We ran PBE+rVV10L on ScTiO₃ (Pm3̄m) (at 4 GPa) and found that its computed band gap is 0.00 eV.

When AuCuSn₂ (Imm2) (+3% biaxial strain in the (100) plane) is calculated with GGA-PBE, the computed band gap is 0.00 eV.

When Li₂NbBiO₆ (R3) (+1.2% biaxial strain in the (0001) plane) is calculated with HSE06@PBE, the computed band gap is 2.73 eV.

We ran GGA-PBEsol on TiNbRuAl (F4̄3m) and found that its computed band gap is 0.00 eV.

When TaNbO5 (P2/m) (+0.75% shear strain between [001] and [010]) is calculated with AM05 (remark: doubtful: the cells may differ in a second way, such as a distortion that only some of them made, so their differences needn't come from the stated change), the computed band gap is 1.79 eV.

When Hf₄Co₇Ge₆ (Im3̄m) is calculated with GGA-PBE, the computed band gap is 0.00 eV.

In experiments on WSi2 (hexagonal, P6222), the band gap is 0.4 eV (film, from temperature dependence of resistivity, resistivity versus temperature). We ran r²SCAN on tetragonal WSi2 (I4/mmm) (-0.8% biaxial strain in the (001) plane) and found that its computed band gap is 0.00 eV.

We ran HSE06@PBE on Ruddlesden-Popper Ba₂ZrO₄ and found that its computed band gap is 4.97 eV.

When an isolated sheet of W₃S₄Se₂ is calculated with HSE, the computed band gap is 2.25 eV.

When kesterite Cu₂ZnGeTe₄ (-0.8% biaxial strain in the (001) plane) is calculated with r²SCAN (remark: doubtful: the gap is so narrow that the bands may be crossed or inverted), the computed band gap is 0.06 eV.

We ran GGA-PBE on Ba₂ZrRuO₆ (I4/mmm) (on the lattice of Sr2ZrRuO6) and found that its computed band gap is 0.00 eV.

When CaSc₂Si₂ (P4mm) is calculated with GW (G0W0 from PBE), the computed band gap is 0.72 eV.